Q: What does PBEsol give for orthorhombic Zr<sub>2</sub>TaGe<sub>6</sub> (space group C222)?
A: The density of states within about 0.4 eV of the Fermi energy is 0.322 states/eV per atom and the energy relative to the composition-weighted average of ZrGe<sub>2</sub> and TaGe<sub>2</sub> in their P6222 forms is -12.22 meV per atom.

Task: estimate the rVV10 result for monoclinic TiSnSe<sub>4</sub> (space group P2/c) (remark: doubtful: it relaxed to a cell whose proportions differ from the given one's by over 8%).
Answer: density of states within about 0.4 eV of the Fermi energy 0.374 states/eV per atom

Q: What does GFN1-xTB (tight binding) give for P substituting for Se (site 1 of 3) in Nb2W2S5Se3 (space group Pm) (1 in 6)?
A: The density of states within about 0.4 eV of the Fermi energy is 0.786 states/eV per atom.

Task: estimate the HSE06 result for a neutral Sn vacancy (site 4 of 4) in Sn4SiGe3 (space group Pmm2) (32-atom cell).
Answer: density of states within about 0.4 eV of the Fermi energy 0.178 states/eV per atom

Task: estimate the r2SCAN result for a neutral In interstitial in Ti5In3 (space group Cmmm) (32-atom cell).
Answer: density of states within about 0.4 eV of the Fermi energy 1.058 states/eV per atom

Q: What does LDA give for As substituting for Ge (site 1 of 2) in Y8Ge5Sn (space group I-4) (1 in 10)?
A: The density of states within about 0.4 eV of the Fermi energy is 0.553 states/eV per atom.

Q: What does PBEsol give for monoclinic Ni<sub>6</sub>CuAgSnPb<sub>11</sub> (space group Pm)?
A: The density of states within about 0.4 eV of the Fermi energy is 0.508 states/eV per atom and the energy relative to the composition-weighted average of Ni<sub>6</sub>Cu<sub>2</sub>SnPb<sub>11</sub> and Ni<sub>6</sub>Ag<sub>2</sub>SnPb<sub>11</sub> in their Pm forms is 2.737 meV per atom.

Task: estimate the HISS result for tetragonal LaAu<sub>6</sub>Si<sub>2</sub> (space group P4/mmm).
Answer: density of states within about 0.4 eV of the Fermi energy 0.308 states/eV per atom

Q: What does HSE06 give for Cr substituting for Zr in Zr2Si (space group I4/mcm) (6.25% Cr)?
A: The density of states within about 0.4 eV of the Fermi energy is 0.404 states/eV per atom, the spin polarization near E<sub>F</sub> is 9.94 %, the net spin magnetization integrated over the cell is 1.314 μ_B and the maximum site-projected spin moment is 3.664 μ_B.

Task: estimate the PBEsol result for a neutral Ni-on-Fe antisite (NiFe) (next to 4 Ni, 4 Pd and 4 Pt) in tetragonal Fe<sub>2</sub>Pt<sub>2</sub>PdNi<sub>3</sub> (space group P4mm) (32-site supercell).
Answer: density of states within about 0.4 eV of the Fermi energy 0.989 states/eV per atom, spin polarization near E<sub>F</sub> -47.08 %, net spin magnetization integrated over the cell 33.46 μ_B and maximum site-projected spin moment 3.138 μ_B

Task: estimate the r2SCAN+SOC result for Hf substituting for La (HfLa) (site 2 of 2) in rhombohedral La<sub>6</sub>RuIr<sub>2</sub>Rh (space group R3) (1/18 substitution).
Answer: density of states within about 0.4 eV of the Fermi energy 0.563 states/eV per atom

Q: What does PBEsol give for Sn substituting for V (site 2 of 2) in Zr3V3C (space group Fd-3m) (1 in 12)?
A: The density of states within about 0.4 eV of the Fermi energy is 1.172 states/eV per atom.

Q: What does HSE06 give for S substituting for As (SAs) (next to 4 Ga) in trigonal Ga<sub>5</sub>Al<sub>3</sub>N<sub>6</sub>As<sub>2</sub> (space group P3m1) (1/6 substitution)?
A: The density of states within about 0.4 eV of the Fermi energy is 0.055 states/eV per atom.

Q: What does r2SCAN give for N substituting for S in TiS (space group P-6m2) (1 in 18)?
A: The density of states within about 0.4 eV of the Fermi energy is 0.368 states/eV per atom.

Q: What does MS1 give for rhombohedral PdNi<sub>3</sub>Ga<sub>3</sub>Al (space group R3)?
A: The density of states within about 0.4 eV of the Fermi energy is 0.356 states/eV per atom.

Q: What does BLYP give for rhombohedral Sc<sub>8</sub>C<sub>4</sub>N (space group R-3m) (remark: doubtful: the average over energy may be far from the value at the Fermi level itself, and can even change the other way)?
A: The density of states within about 0.4 eV of the Fermi energy is 0.599 states/eV per atom.

Task: estimate the r2SCAN-L result for orthorhombic Sc<sub>5</sub>Rh<sub>2</sub>Au (space group Fmmm).
Answer: density of states within about 0.4 eV of the Fermi energy 0.936 states/eV per atom

Task: estimate the r2SCAN result for As substituting for Ge in La5Rh2Ge (space group Fmmm) (1 in 4).
Answer: density of states within about 0.4 eV of the Fermi energy 0.843 states/eV per atom

Q: What does HSE06 give for In substituting for Al (InAl) in tetragonal NpPd<sub>5</sub>Al<sub>2</sub> (space group I4/mmm) (In doping level: 25%) (remark: not the ground state)?
A: The density of states within about 0.4 eV of the Fermi energy is 0.256 states/eV per atom, the spin polarization near E<sub>F</sub> is 8.02 %, the net spin magnetization integrated over the cell is 7.985 μ_B and the maximum site-projected spin moment is 3.684 μ_B.

Task: estimate the rMS-RPBEl result for monoclinic Ag<sub>5</sub>BiTe<sub>6</sub> (space group C2/m).
Answer: density of states within about 0.4 eV of the Fermi energy 0.502 states/eV per atom

Task: estimate the MS-B86bl result for a neutral In-on-Fe antisite (InFe) in cubic TaFe<sub>4</sub>In (space group F-43m) (24-site supercell).
Answer: density of states within about 0.4 eV of the Fermi energy 0.646 states/eV per atom, spin polarization near E<sub>F</sub> -10.39 %, net spin magnetization integrated over the cell 25.87 μ_B and maximum site-projected spin moment 2.003 μ_B

Q: What does PBEsol give for the neutral Al self-interstitial (Al<sub>i</sub>) in orthorhombic LaIr<sub>2</sub>Al<sub>3</sub> (space group Cmcm) (24-site supercell)?
A: The density of states within about 0.4 eV of the Fermi energy is 0.428 states/eV per atom.

Task: estimate the PBEsol result for Sn substituting for Co in B2 CoGa (space group Pm-3m) (1 in 16).
Answer: density of states within about 0.4 eV of the Fermi energy 0.560 states/eV per atom, spin polarization near E<sub>F</sub> 10.91 %, net spin magnetization integrated over the cell 5.715 μ_B and maximum site-projected spin moment 0.514 μ_B

Task: estimate the HSE12 result for Sc substituting for Nb (ScNb) (site 2 of 2) in hexagonal NbSe<sub>2</sub> (niobium diselenide) (space group P6<sub>3</sub>/mmc) (1/12 substitution).
Answer: density of states within about 0.4 eV of the Fermi energy 0.454 states/eV per atom